First-principles data

- LiMnO2 in P2/c, neutral Li-on-Mn antisite, 32-atom cell, from the pure elements: GGA-PBE ΔEf 0.01 eV
- (10-10)-oriented δ′-NbN surface, film thickness 5.2 Å: GGA-PBE E_surf 2.14 J/m²
- cobalt nickel silicide CoNiSi₂ in Pmc2₁, orthorhombic, (010) surface, film thickness 5.8 Å: GGA-PBEsol E_surf 3.32 J/m²
- MoVSeTe₃ in P3m1, trigonal: rev-vdW-DF2 (remark: doubtful: the average over energy may be far from the value at the Fermi level itself, and can even change the other way) electronic density of states near the Fermi level (within about 0.4 eV) 0.467 states/eV per atom
- magnesium mercury sulfide MgHgS₂ in R3m, rhombohedral, (11-20) surface, film thickness 8.3 Å: PW91 ionization energy 6.18 eV
- Al4TaNb3O16 in Immm, neutral Al vacancy (site 1 of 2), 24-atom cell: r²SCAN average nearest-neighbor outward relaxation at the defect site 0.226 Å, largest host-atom relaxation distance 0.357 Å
- hcp Li in P63/mmc, (0001) surface, 5.1 Å film: RPBE computed bandgap 0.00 eV [observed: bulk Li (phase not stated): band gap 0 eV (a metal, no gap)]
- Ir₃Te₅Se in Cm, monoclinic: GGA-PBE V/N 23.8 Å³/atom
- Bi2O2Te in I4/mmm, (101) surface, 3.8 Å film: GGA-PBE (remark: doubtful: it includes the strain energy of another functional's geometry) E_surf 0.31 J/m²
- magnesium zinc cadmium sulfide Mg₃Zn₄CdS₈ in Pm, monoclinic: r²SCAN computed bandgap 2.82 eV
- HgIn intermetallic in R-3m, rhombohedral, (11-20) surface, film thickness 9.3 Å: PBE+D3 electronic density of states near the Fermi level (within about 0.2 eV) 0.428 states/eV per atom
- niobium tungsten molybdenum selenide NbW₂MoSe₈ in P-6m2, hexagonal, neutral molybdenum on the tungsten site, 36-atom supercell: GFN1-xTB (tight binding) electronic density of states near the Fermi level (within about 0.4 eV) 0.303 states/eV per atom
- ferroelectric LiTaO₃ in R3c, rhombohedral: PBE0@PBE computed bandgap 6.34 eV [observed: band gap 4.7 eV]
- BN in P-6m2, hexagonal, oxygen substituting for nitrogen (site 1 of 2), on 1 of 18 sublattice sites: rev-vdW-DF2 a-axis length 2.511 Å, c lattice constant 6.407 Å, mean dopant–neighbour distance over the 3 closest atoms 1.496 Å, volumetric strain based on volume per atom -1.065 %
- (001)-oriented B1 PbS surface, film thickness 15.0 Å: GGA-PBE electron affinity χ 3.52 eV [observed: PbS (Fm-3m): electron affinity 4.6 eV (300 K)]
- Zr₂Pt₃S₂Se₈ in P-3m1, trigonal, phosphorus substituting for sulfur, on 1 of 6 sublattice sites: PBE+D3(BJ) electronic density of states near the Fermi level (within about 0.4 eV) 0.194 states/eV per atom
- cesium palladium platinum carbide Cs₄PdPtC₄ in P-3m1, trigonal, barium substituting for cesium (15-fold site), doped with 25% barium: GGA-PBE a-axis length 5.566 Å, mean dopant–neighbour distance over the 15 closest atoms 3.836 Å, volumetric strain based on volume per atom -6.158 %
- HfZrSiGeO₈ in P2, monoclinic: r²SCAN enthalpy of formation -2.88 eV/atom
- (010)-oriented Ag₂GeS₃ surface in Cmc2₁, orthorhombic, film thickness 10.4 Å: HSE ionization energy 6.26 eV
- SnSSe in P3m1, trigonal, two-dimensional (2D) nanosheet, 3-layer: PBE0@PBE (remark: doubtful) electron affinity χ 4.72 eV
- Au, (111) film, about 9 Å thick, with Fe for the outermost Au: revPBE vacuum work function 4.84 eV
- magnesium cadmium zinc selenide MgCd₄ZnSe₆ in Cm, monoclinic, neutral cadmium-site vacancy (site 4 of 4), 36-atom supercell: HSEsol computed largest gap near EF 1.435 eV, largest atomic spin magnetic moment 0.269 μ_B
- NiAs-type VP in P63/mmc, (10-10) surface, 10.7 Å film: LDA (remark: doubtful: it includes the strain energy of another functional's geometry) E_surf 2.02 J/m²
- (010)-oriented Ga₄PAsSb₂ surface in Cm, monoclinic, film thickness 8.3 Å: GGA-PBEsol mean distance to the closest neighbouring atom 2.441 Å, height difference between the highest and lowest nuclei in the film 7.019 Å, shortest interatomic distance 2.324 Å